Task: estimate the PBE0-D3(BJ)//ωB97X-D3(BJ) result for the gas-phase dissociative electron attachment e⁻ + AuMe3(PMe3) → AuMe2(PMe3)⁻ (as loosely held pieces) + CH3 (remark: not checked against measurements).
Answer: thermochemical threshold energy at 0 K 0.58 eV

Task: estimate the r²SCAN-D4//ωB97X-D3(BJ) result for the gas-phase dissociative ionization e⁻ + NEt → CH3CHN + H⁺ + 2 e⁻ (parent molecule: ethylnitrene) (remark: not checked against measurements).
Answer: thermochemical threshold energy at 0 K 14.93 eV

Task: estimate the r²SCAN-D4//ωB97X-D3(BJ) result for the gas-phase dissociative electron attachment e⁻ + Nb(NtBu)Cl2 → Nb(NtBu)Cl + Cl⁻ (remark: not checked against measurements).
Answer: thermochemical threshold energy at 0 K 1.41 eV

Task: estimate the r²SCAN-D4//ωB97X-D3(BJ) result for the gas-phase dissociative ionization e⁻ + InH2(SiMe3) → InH(SiMe3) + H⁺ + 2 e⁻ (remark: not checked against measurements).
Answer: thermochemical threshold energy at 0 K 16.45 eV

Q: What does ωB97M-V//ωB97X-D3(BJ) give for SiH₂Cl⁻ formation by electron attachment to gas-phase SiH₂FCl with loss of a neutral fluorine atom (remark: not checked against measurements)?
A: The thermochemical threshold energy at 0 K is 4.68 eV.

Task: estimate the B2GP-PLYP-D3(BJ)//ωB97X-D3(BJ) result for the gas-phase dissociative ionization e⁻ + SnMe(NMe2)3 → Sn(NMe2)3⁺ + CH3 + 2 e⁻ (remark: not checked against measurements).
Answer: thermochemical threshold energy at 0 K 8.82 eV

Task: estimate the CCSD(T)//ωB97X-D3(BJ) result for the gas-phase dissociative electron attachment e⁻ + TiCl3(SMe) → TiCl2(SMe) + Cl⁻ (remark: not checked against measurements; some of this molecule's thresholds have a large triples correction).
Answer: thermochemical threshold energy at 0 K 0.67 eV

Task: estimate the B2GP-PLYP-D3(BJ)//ωB97X-D3(BJ) result for the gas-phase dissociative electron attachment e⁻ + (CH2SiH2)3 → C3H11Si3⁻ (SMILES [CH]1[SiH2]C[SiH2]C[SiH2]1) + H (parent molecule: 1,3,5-trisilacyclohexane) (remark: not checked against measurements).
Answer: thermochemical threshold energy at 0 K 2.33 eV

Task: estimate the ωB97M-V//ωB97X-D3(BJ) result for the reaction HfF₃(NH₃)(g) + e⁻ → HfF₂(NH₃)⁺(g) + F(g) + 2e⁻ (remark: not checked against measurements).
Answer: thermochemical threshold energy at 0 K 12.65 eV

Q: What does r²SCAN-D4//ωB97X-D3(BJ) give for the gas-phase DI process e⁻ + GeF₂(OH) → 2e⁻ + GeF₂⁺ + OH (remark: not checked against measurements)?
A: The thermochemical threshold energy at 0 K is 13.42 eV.

Task: estimate the r²SCAN-D4//ωB97X-D3(BJ) result for the gas-phase ion-pair formation e⁻ + InClBr2 → InBr2⁺ + Cl⁻ + e⁻ (remark: not checked against measurements).
Answer: thermochemical threshold energy at 0 K 7.93 eV

Task: estimate the ωB97M-V//ωB97X-D3(BJ) result for the gas-phase dissociative electron attachment e⁻ + Cu(NMe2)2 → Cu(NMe2) + NMe2⁻ (remark: not checked against measurements).
Answer: thermochemical threshold energy at 0 K 1.98 eV

Task: estimate the r²SCAN-D4//ωB97X-D3(BJ) result for the electron-induced dipolar dissociation of gaseous C₃F₆ into F⁻ and CF₂CFCF₂⁺ (parent molecule: hexafluoropropene) (remark: not checked against measurements).
Answer: thermochemical threshold energy at 0 K 9.30 eV

Task: estimate the r²SCAN-D4//ωB97X-D3(BJ) result for the gas-phase ion-pair formation e⁻ + GaH3(C2H4) → GaH3⁻ + C2H4⁺ + e⁻ (remark: not checked against measurements).
Answer: thermochemical threshold energy at 0 K 10.13 eV

Task: estimate the r²SCAN-D4//ωB97X-D3(BJ) result for ion-pair production in the gas phase (e + ZrO(OH)₂ → ZrO(OH)⁺ + OH⁻ + e) (remark: not checked against measurements).
Answer: thermochemical threshold energy at 0 K 10.18 eV

Task: estimate the B2GP-PLYP-D3(BJ)//ωB97X-D3(BJ) result for the gas-phase dissociative ionization e⁻ + AlHBr → AlBr + H⁺ + 2 e⁻ (remark: not checked against measurements).
Answer: thermochemical threshold energy at 0 K 15.05 eV

Task: estimate the PBE0-D3(BJ)//ωB97X-D3(BJ) result for the dissociative (e,2e) reaction of gas-phase PH(SiH₃) leading to neutral P(SiH₃) and the H⁺ ion (remark: not checked against measurements).
Answer: thermochemical threshold energy at 0 K 16.81 eV

Task: estimate the B2GP-PLYP-D3(BJ)//ωB97X-D3(BJ) result for the gas-phase ion-pair formation e⁻ + isoprene → CH2CHCCH2⁺ + CH3⁻ + e⁻ (parent molecule: 2-methyl-1,3-butadiene) (remark: not checked against measurements).
Answer: thermochemical threshold energy at 0 K 11.26 eV

Q: What does r²SCAN-D4//ωB97X-D3(BJ) give for the gas-phase ion-pair formation e⁻ + Nb(NtBu)H → Nb(NtBu)⁺ + H⁻ + e⁻ (remark: not checked against measurements)?
A: The thermochemical threshold energy at 0 K is 8.56 eV.

Task: estimate the PBE0-D3(BJ)//ωB97X-D3(BJ) result for gas-phase dissociative attachment (e + AlCl(SH) → SH + AlCl⁻) (remark: not checked against measurements).
Answer: thermochemical threshold energy at 0 K 1.87 eV

Task: estimate the ωB97M-V//ωB97X-D3(BJ) result for the gas-phase dissociative ionization e⁻ + c-C4H2F6 → C4H2F5 (SMILES F[C]1CC(F)(F)C1(F)F) + F⁺ + 2 e⁻ (parent molecule: 1,1,2,2,3,3-hexafluorocyclobutane).
Answer: thermochemical threshold energy at 0 K 22.51 eV

Q: What does r²SCAN-D4//ωB97X-D3(BJ) give for the gas-phase ion-pair formation e⁻ + PMe2(NEt2) → PMe2⁻ + NEt2⁺ (rearranged) + e⁻ (remark: not checked against measurements)?
A: The thermochemical threshold energy at 0 K is 7.37 eV.

Task: estimate the r²SCAN-D4//ωB97X-D3(BJ) result for the gas-phase dissociative ionization e⁻ + In(PH3) → In + PH3⁺ + 2 e⁻ (remark: not checked against measurements).
Answer: thermochemical threshold energy at 0 K 9.87 eV

Task: estimate the ωB97M-V//ωB97X-D3(BJ) result for the gas-phase dissociative ionization e⁻ + MgH(NEtMe) → MgH + NEtMe⁺ (rearranged) + 2 e⁻ (remark: not checked against measurements).
Answer: thermochemical threshold energy at 0 K 8.20 eV

Q: What does PBE0-D3(BJ)//ωB97X-D3(BJ) give for the gas-phase dissociative ionization e⁻ + GeMe2(NH2) → GeMe(NH2) + CH3⁺ + 2 e⁻ (remark: not checked against measurements)?
A: The thermochemical threshold energy at 0 K is 11.54 eV.

Task: estimate the B2GP-PLYP-D3(BJ)//ωB97X-D3(BJ) result for NbCl₃⁻ formation by electron attachment to gas-phase NbFCl₃ with loss of a neutral fluorine atom (remark: not checked against measurements).
Answer: thermochemical threshold energy at 0 K 3.54 eV

Q: What does CCSD(T)//ωB97X-D3(BJ) give for the gas-phase dissociative electron attachment e⁻ + MoCl2(OH) → MoCl2 + OH⁻ (remark: not checked against measurements)?
A: The thermochemical threshold energy at 0 K is 2.52 eV.

Task: estimate the ωB97M-V//ωB97X-D3(BJ) result for the gas-phase dissociative ionization e⁻ + Mo(PMe3) → Mo + PMe3⁺ + 2 e⁻ (remark: not checked against measurements; a ground state's spin is unsure).
Answer: thermochemical threshold energy at 0 K 8.18 eV

Q: What does r²SCAN-D4//ωB97X-D3(BJ) give for the electron-induced dipolar dissociation of gaseous RhO₂ into O⁻ and RhO⁺ (remark: not checked against measurements)?
A: The thermochemical threshold energy at 0 K is 11.98 eV.

Q: What does r²SCAN-D4//ωB97X-D3(BJ) give for the gas-phase dissociative electron attachment e⁻ + AuMe(PH3) → AuMe⁻ + PH3 (remark: not checked against measurements)?
A: The thermochemical threshold energy at 0 K is 0.85 eV.

Q: What does ωB97M-V//ωB97X-D3(BJ) give for the gas-phase dissociative ionization e⁻ + Si(vinyl)F2 → Si(vinyl)F⁺ + F + 2 e⁻ (remark: not checked against measurements)?
A: The thermochemical threshold energy at 0 K is 13.62 eV.

Task: estimate the PBE0-D3(BJ)//ωB97X-D3(BJ) result for the SiFBr + O⁻ channel of DEA to gaseous SiOFBr (remark: not checked against measurements).
Answer: thermochemical threshold energy at 0 K 3.90 eV